Simulation summary

- amorphous InGaZnO4 generated with a cooling rate of 3 K/ps, O atom (neighbours Ga at 1.96 Å (which has 5 O), Zn at 2.00 Å (4 O), In at 2.08 Å (4 O); 2.62 Å from the defect) at an O vacancy holding one H (charge +1; as H on metal; the missing O was bonded to 1 Ga and 2 Zn; nearest metals Ga at 1.5 Å, Zn at 2.0 Å, Zn at 2.6 Å, Ga at 2.9 Å and Ga at 2.9 Å): LAK ΔSCF on r2SCAN geometries (remark: not checked against measurements; a learned potential made the glass; includes a lasting rearrangement of the glass; without the cell's charged background, about 0.2 eV higher per unit of positive charge) ΔE_B(O 1s) with respect to the pristine-film O average -0.53 eV
- α-cristobalite SiO2(101) with an F coverage of 4.9 nm⁻², ligand transfer F* + In(CH3)3 → CH3* + InF(CH3)2, which hands CH3 to a top Si atom (originally bonded to 3 O and 1 F), cell area 1.63 nm²: transition-state theory on rev-vdW-DF2//r2SCAN+rVV10 (remark: r2SCAN+rVV10 missed its lab check on barriers) log10(rate/s⁻¹) per free site, from the gas at 1 Torr and 150 °C -7.7, log10(rate/s⁻¹) per free site, from the gas at 1 Torr and 250 °C -6.4, log10(rate/s⁻¹) per free site, from the gas at 1 Torr and 350 °C -5.4, log10 k_ads→TS (s⁻¹) at 150 °C, adsorbed state as reactant 0.7, log10 k_ads→TS (s⁻¹) at 250 °C, adsorbed state as reactant 2.6, log10 k_ads→TS (s⁻¹) at 350 °C, adsorbed state as reactant 3.9
- gaseous ReOCl2⁺, triplet, cation of: dichlorooxorhenium: PBE0-D3(BJ)//ωB97X-D3(BJ) (remark: the singlet is spin-contaminated, so the true gap may differ much; a ground state's spin is unsure) singlet–triplet splitting ΔE_ST (singlet minus triplet, no ZPE) 0.13 eV
- cyclo[CCCH(O)CHCH]* + * → cyclo[CCCCH(O)CH]* + H* over Ru(10-15): rev-vdW-DF2 length of the breaking C-H bond in the transition state 1.69 Å, imaginary frequency of the transition state (magnitude, rigid slab) 887 cm-1, q_Bader(ads) at the TS -1.56 e, ZPVE correction to the forward barrier height -0.18 eV
- gas-phase dissociation SiMe(OEt)2 → SiMe(OEt) + OEt: r2SCAN-D4//ωB97X-D3(BJ) (remark: not checked against measurements; a structure keeps a stray imaginary mode) BDE at 0 K 3.38 eV
- TaI4 on the Si-terminated (10-12) surface of TaSi2: detailed balance with unit sticking on RPBE//rev-vdW-DF2 (remark: the same calculation in rev-vdW-DF2 missed its lab check on binding energies) log10 k_des(200 °C) in s⁻¹ -1.7, log10 k_des(300 °C) in s⁻¹ 1.7, log10 k_des(400 °C) in s⁻¹ 4.1
- the gas-phase dissociative ionization e⁻ + InCl2I → InClI⁺ + Cl + 2 e⁻: r2SCAN-D4//ωB97X-D3(BJ) (remark: not checked against measurements) reaction threshold energy from thermochemistry at 0 K 11.40 eV
- α-Al2O3 (R-3c), interstitial O, in its lowest form at each charge: HSE06 (remark: not checked against measurements) lowest eigenvalue of the elastic dipole tensor in charge state 0 (positive for lattice expansion) 9.5 eV, P_2 (q = 0), elastic dipole tensor eigenvalue with P_1 ≤ P_2 ≤ P_3 (positive for expansion) 10.6 eV, P_1 in the 0 charge state (elastic dipole principal values ordered P_1 ≥ P_2 ≥ P_3, positive for dilatation of the crystal) 17.1 eV
- the gas-phase dissociative ionization e⁻ + SiH3(NC4H8) → SiH3 + NC4H8⁺ (rearranged) + 2 e⁻, ligand: pyrrolidino: B2GP-PLYP-D3(BJ)//ωB97X-D3(BJ) (remark: not checked against measurements) reaction threshold energy from thermochemistry at 0 K 8.95 eV
- a-Ga-Zn-O (cation ratio Ga:Zn = 2:1), O atom (bonded to 2 Ga and 1 Zn; 2.53 Å from the defect) at interstitial H (charge +1; as a hydroxyl; nearest metals Ga at 2.4 Å, Zn at 2.5 Å, Zn at 2.5 Å, Ga at 2.7 Å and Ga at 2.8 Å): HSE06 on r2SCAN geometries (remark: such values missed their lab check; a learned potential made the glass) ¹⁷O C_Q 5.99 MHz
- amorphous In-Ga-Zn oxide (In:Ga:Zn = 3:1:2), O atom (bonded to 2 In and 1 Zn; 3.42 Å from the defect) at interstitial H (charge +1; as a hydroxyl; nearest metals In at 2.5 Å, Zn at 2.5 Å, Zn at 2.5 Å, Ga at 2.7 Å and Ga at 3.0 Å): r2SCAN (remark: such values missed their lab check; a learned potential made the glass) ¹⁷O C_Q 6.08 MHz, quadrupolar asymmetry 0.51
- beta-Si3N4 (P63/m), B on N's site, on the 2c site with 3 Si neighbours at a mean 1.73 Å: HSE06 (remark: a charge may not be stable) upper limit of the stable charge-state range 2 e